## orthorhombic Si6 Ta1 Ti2 in C222, #21
DFT-HSE06 results
density of states within about 0.4 eV of the Fermi energy: 0.239 states/eV per atom

## tetragonal Rh2 Ta1 Zn1 in I4/mmm, #139
PET-MAD-S 1.6 (machine-learned potential) results
formation enthalpy: -0.67 eV/atom

## L21 MnCo2Si, As dopant on a Si site, 1 in 8
HSEsol results
density of states within about 0.4 eV of the Fermi energy: 0.237 states/eV per atom
spin polarization ratio near the Fermi energy: 42.22 %
total spin magnetic moment of the cell: 41.26 μB
largest local spin magnetic moment μ_spin: 3.493 μB

## Cr2Fe in Fmmm, (001) surface, 11.9 Å film
DFT-PBEsol results
WF: 5.23 eV